Computed values

When delafossite PrCuO2 is calculated with DFT-r2SCAN, the largest ω_LO among the polar modes is 708 cm-1.
We ran r2SCAN+rVV10 on Mg2 S1 Te1 in #160 (for T = 600 K) and found that its median mean free path Λ of thermal energy carriers is 22 nm, its median group speed of heat-conducting phonon modes is 2.3 km s⁻¹ and its median lifetime of heat-carrying phonons is 11 ps.
We ran r2SCAN+rVV10 on Ag1 Al5 Te8 in #111 (for T = 300 K) and found that its median heat-carrier speed in the most thermally conductive direction is 1.1 km s⁻¹ and its median lifetime of the phonons responsible for heat conduction along the easiest heat-flow direction is 19 ps.
We ran r2SCAN with spin–orbit coupling on Bi1 O3 Sr1 in #12 (remark: The undoped crystal's own electrons and holes change the coefficient by 10 μV/K or more up to 10¹⁸ per cm³ at 600 K and up to 10¹⁹ at 900 K, and the second set's often at heavier doping and lower temperature too. Those values, of which some even have their sign reversed, hang on the gap, and on giving electrons and holes the same relaxation time. r2SCAN usually makes a gap too narrow. HSE06 gives these bands a gap of 0.97 eV) and found that its Seebeck coefficient S (undoped, DOS scattering, 300 K) is -894 μV K⁻¹, its Seebeck coefficient S (undoped, DOS scattering, 600 K) is -452 μV K⁻¹ and its Seebeck coefficient S (undoped, DOS scattering, 900 K) is -306 μV K⁻¹.
When hR3-calcium disilicide is calculated with DFT-r2SCAN, the rms thermal displacement of Ca atoms parallel to c at 298 K is 0.081 angstrom, the Ca RMS displacement ⊥ c at 298 K is 0.095 angstrom, the rms thermal displacement of Si atoms parallel to c at 298 K is 0.082 angstrom and the Si RMS displacement ⊥ c at 298 K is 0.082 angstrom.
We ran DFT-r2SCAN on barium indate in #46 and found that its spontaneous electric polarisation (P_s) is 27.5 μC cm⁻², its upper-bound estimate of the polarization reversal barrier E_b is 68.5 meV atom⁻¹, its upper bound to the double-well depth of the polar distortion is 68.5 meV atom⁻¹, its upper bound on the theoretical polarization switching field is 36.7 MV/cm and its energy of the nonpolar reference structure relative to the polar phase is 68.5 meV atom⁻¹.
We ran DFT-r2SCAN on Ho2 S4 Sr1 in #62 and found that its √⟨u_a²⟩ of Sr at 298 K is 0.109 angstrom, its root-mean-square displacement of strontium atoms along b at 298 K is 0.089 angstrom, its rms thermal displacement of Sr atoms parallel to c at 298 K is 0.100 angstrom, its √⟨u_a²⟩ of Ho at 298 K is 0.090 angstrom, its root-mean-square displacement of holmium atoms along b at 298 K is 0.078 angstrom and its rms thermal displacement of Ho atoms parallel to c at 298 K is 0.084 angstrom.
We ran r2SCAN+rVV10 on Ca1 S4 Sr3 in #65 (for T = 600 K) and found that its 50% quantile of the κ_L-weighted phonon frequency distribution is 54 cm-1 and its 90% quantile of the κ_L-weighted phonon frequency distribution is 137 cm-1.
We ran HSE06 with spin–orbit coupling on Bi2 Se2 Te1 in #160 and found that its intrinsic electrical conductivity in the a direction divided by the relaxation time at 300 K is 0.33 ×10¹⁸ per Ω m s, its intrinsic electrical conductivity in the a direction divided by the relaxation time at 600 K is 1.4 ×10¹⁸ per Ω m s, its intrinsic electrical conductivity in the a direction divided by the relaxation time at 900 K is 3.4 ×10¹⁸ per Ω m s, its σ_cc/τ at zero doping and T = 300 K is 0.094 ×10¹⁸ per Ω m s, its σ_cc/τ at zero doping and T = 600 K is 0.34 ×10¹⁸ per Ω m s and its σ_cc/τ at zero doping and T = 900 K is 0.77 ×10¹⁸ per Ω m s.
When LaFeN2 in P3121 is calculated with DFT-r2SCAN, the net magnetic moment μ is 0.00 μB/atom.
We ran DFT-r2SCAN on Nb1 O5 Ta1 in #9 (for T = 300 K) and found that its median mean free path Λ of thermal energy carriers is 12 nm, its median group speed of heat-conducting phonon modes is 2.6 km s⁻¹ and its median lifetime of heat-carrying phonons is 3.9 ps.
When p-type transport in defect chalcopyrite zinc indium selenide is calculated with r2SCAN with spin–orbit coupling, the (PF/τ)_max (300 K) is 8.3 ×10¹⁰ W/(m K² s), the (PF/τ)_max (600 K) is 29 ×10¹⁰ W/(m K² s) and the (PF/τ)_max (900 K) is 52 ×10¹⁰ W/(m K² s).